Computed values

[r2SCAN on HSE06 geometries] ordered Hf₀.₅Zr₀.₅O₂ (Pc, No. 7), Sc_Hf-Ti_Hf, polar orthorhombic phase, Hf and Zr in alternate (001) planes, charge 0, spin 1/2, about C1 symmetry, nucleus: O with 1 Hf at 2.02 Å, 1 Zr at 2.13 Å and 1 Sc at 2.16 Å, 2.71 Å from the atom with the most spin (remark: a lower, rearranged state exists; the sign means little, as η is near 1): quadrupole coupling eQVzz/h of ¹⁷O = -0.69 MHz
[harmonic transition-state theory on rev-vdW-DF2] MoI₄(a) → MoI₃(a) + I(a) on Si-terminated t-MoSi₂(112) predosed to a coverage of 8.1 Cl atoms/nm², simulation cell of 1.24 nm² in the surface plane (remark: this method missed its lab check on clean surfaces' barriers; the layer has a lower arrangement that the search missed; the surface itself rearranges; the layer rearranges into a higher form than its reference, and a lower one may exist; may include a further rebuilding of the surface; no saddle, and the path may rise further; may be too fast, as any rise to the separated fragments isn't counted): log10 of the reaction probability per collision from the gas (300 °C, if the layer doesn't block it) = -17.7
[transition-state theory on HSE06-D3(BJ)//r2SCAN+rVV10] a-SiO₂ surface with an areal OH density of 4.1 × 10¹⁴ cm⁻², reaction O-H* + SiH3Cl → O-SiH3* + HCl (first ligand exchange), periodic cell with a 1.45 nm² cross section (remark: r2SCAN+rVV10 missed its lab check on barriers; one patch of a glass that a learned potential made): log10 of the rate of crossing the barrier in s⁻¹ (from the gas at 1 Torr, per free site, 100 °C) = -6.3, log10 of the rate of crossing the barrier in s⁻¹ (from the gas at 1 Torr, per free site, 200 °C) = -4.8, log10 of the rate of crossing the barrier in s⁻¹ (from the gas at 1 Torr, per free site, 300 °C) = -3.8, log10 of the rate of crossing the barrier in s⁻¹ (from the gas at 1 Torr, per free site, 400 °C) = -3.0, log10 of the rate constant of crossing the barrier in s⁻¹ (from the adsorbed state, 100 °C) = -3.8, log10 of the rate constant of crossing the barrier in s⁻¹ (from the adsorbed state, 200 °C) = -0.7
[r2SCAN+rVV10 on r2SCAN geometries] an extra Fe atom in hydrogenated amorphous silicon carbonitride (SiCN:H) with 39% H, charge +2, Fermi level at mid-gap, mean over cells' lowest sites (remark: not checked against measurements; the glass is a bond-switching model; the glass settled further in some cells): solution energy (against bulk Fe) = 3.93 eV, solution energy (against a free Fe atom) = -0.95 eV
[DFT (r2SCAN)] IGZO (P2/m, No. 10), N_O-v_Zn, ordered-cation cell, O site, neighbours 2 Ga + 2 Zn, d_avg = 2.03 Å, M = 0 μB (q = -1), M = 1 μB (q = -2), metastable at q = -1 (remark: one charge is never the lowest (negative U); a lower electronic state was found; such barriers missed their lab check, and real ones can be far lower): classical capture barrier from the configuration-coordinate curves (electron capture at charge -1) = 0.44 eV, Marcus capture barrier (electron capture at charge -1) = 0.66 eV, classical capture barrier from the configuration-coordinate curves (hole capture at charge -2) = 0.05 eV, Marcus capture barrier (hole capture at charge -2) = 0.05 eV
[rev-vdW-DF2] the reaction AlH(CH3)2* → Al(CH3)2* + H* on Al/Ni-terminated NiAl(110) precovered with 1.2 iPr-dad per nm², 1.64 nm² cell, iPr-dad: 1,4-diisopropyl-1,4-diazabutadiene (remark: this method puts whole depositions too far uphill): reaction energy (each species adsorbed separately) = -0.15 eV
[HSE06 ΔSCF on r2SCAN geometries] amorphous multicomponent oxide with In, Ga and Zn cations in a mole ratio of 2:3:1, Zn atom (neighbours O at 1.93, 1.98 and 2.04 Å; H at 1.70 Å; nearest metal In at 2.88 Å; 1.7 Å from the defect) at an O vacancy holding one H (charge -1; as H on metal; the missing O was bonded to 2 In, 1 Ga and 1 Zn; nearest metals In at 1.7 Å, Zn at 2.2 Å, Ga at 2.3 Å, In at 3.1 Å and Ga at 3.4 Å) (remark: not checked against measurements; a learned potential made the glass; it may ionize in a larger cell; metals trap two of the electrons, and in HSE06 such forms are almost never as stable as charge +1; without the cell's charged background, about 0.2 eV higher per unit of positive charge): core-level Zn 2p binding-energy shift (relative to its element's mean in the defect-free film) = -0.28 eV
[HSE06 on r2SCAN geometries] a-In-Zn-O (cation ratio In:Zn = 5:1), O atom (bonded to 3 In and 1 Zn; 3.06 Å from the defect) at an O vacancy (charge 0; the missing O was bonded to 2 In and 1 Zn; nearest metals In at 1.2 Å, In at 2.1 Å, Zn at 2.2 Å, Zn at 3.1 Å and In at 3.4 Å) (remark: such values missed their lab check; a learned potential made the glass): quadrupole coupling C_Q of ¹⁷O = -1.56 MHz
[optB86b-vdW on r2SCAN geometries] dinickel silicide (Pnma, No. 62), Rh_Si center (remark: not checked against measurements): solution energy (against bulk Rh and bulk Si) = 2.17 eV
[DFT-PBEsol] polar orthorhombic (Pca21) Hf0.5Zr0.5O2 with Ba on 6.25% of the cation sites and Ta on 12.5% of the cation sites, stress-free, one quasi-random Hf13Zr13Ta4Ba2O64 cell, uniform polarization reversal with the polar and spacer layers swapping roles (remark: not checked against measurements; another path to the same state is lower): switching barrier = 62.0 meV per formula unit
[LAK on r2SCAN geometries] a-Ga-Zn-O (cation ratio Ga:Zn = 1:2), O atom (bonded to 1 Ga and 3 Zn; 3.12 Å from the defect) at an O vacancy with one H 2.4 Å away (charge -1; as H on metal; the missing O was bonded to 1 Ga and 3 Zn; the metals nearest to the vacant site are Zn at 1.6 Å, Ga at 1.8 Å, Zn at 2.0 Å, Zn at 2.5 Å and Zn at 3.5 Å) (remark: such values missed their lab check; a learned potential made the glass; metals trap two of the electrons, and in HSE06 such forms are almost never as stable as charge +1): quadrupole coupling C_Q of ¹⁷O = -3.31 MHz
[DFT (r2SCAN)] wurtzite GaN (P63mc), B on Ga's site next to interstitial Li, charge +1, Cs symmetry, atom: the defect's Li, with 5 N, 1 B and 5 Ga as neighbours: single-atom (Einstein) wavenumber (stiffest axis, with all other atoms held) = 639 cm-1, single-atom (Einstein) wavenumber (middle axis, with all other atoms held) = 553 cm-1, single-atom (Einstein) wavenumber (softest axis, with all other atoms held) = 434 cm-1
[PBEsol ΔSCF on r2SCAN+rVV10 geometries] NiSi(010) (clean surface, Pnma indexing, b = shortest axis), N atom (bonded to 2 C and Hf, and to Si of the surface) of intact adsorbed HfCp(NMe2)3, adsorption density 0.44 nm⁻² (remark: not checked against measurements; the thin slab distorts; the surface is metastable, as it has a lower form): core-level N 1s binding-energy shift (relative to N bonded to 2 C and Hf in gaseous HfCp(NMe2)3, a mean over 3 such atoms, after adding the adsorbate-free surface's work function) = 1.35 eV
[r2SCAN on PBEsol geometries] copper dialuminide (I4/mcm, No. 140), randomly placed Sn atoms on Al sites, 6.2 defects per 100 lattice sites, i.e. 9% of the Al sublattice: rough share of the projected density of states at the Fermi level (on Cu) = 50 %, rough share of the projected density of states at the Fermi level (on Al) = 38 %, rough share of the projected density of states at the Fermi level (on Sn) = 12 %
[LAK ΔSCF on r2SCAN geometries] amorphous In-Ga-Zn oxide (In:Ga:Zn = 1:1:2), In atom (with a share of the trapped electrons; neighbours O at 2.14, 2.24, 2.25 and 2.50 Å; nearest metal Zn at 2.92 Å; 3.23 Å from the defect) at interstitial H (charge -1; as a hydroxyl; nearest metals Zn at 2.4 Å, Zn at 2.5 Å, Zn at 2.5 Å, Ga at 2.5 Å and Zn at 2.9 Å) (remark: not checked against measurements; a learned potential made the glass; it may ionize in a larger cell; metals trap two of the electrons, and in HSE06 such forms are almost never as stable as charge +1; without the cell's charged background, about 0.2 eV higher per unit of positive charge): core-level In 3d binding-energy shift (relative to its element's mean in the defect-free film) = -1.18 eV
[r2SCAN+rVV10] clean (110) surface of tungsten, surface W atom (bonded to H and 10 W, and to C of the adsorbate; level with the adsorbate-free surface's top heavy atom; one of 2 alike) beside intact adsorbed (2,4-dimethylpentadienyl)(ethylcyclopentadienyl)ruthenium, adsorption density 0.88 nm⁻² (remark: partly dissociated, with a bond stretched by over 18%): bond length W-H = 2.09 Å, shortest bond length W-W = 2.68 Å, longest bond length W-W = 3.16 Å, bond length W-C (to the adsorbate) = 2.41 Å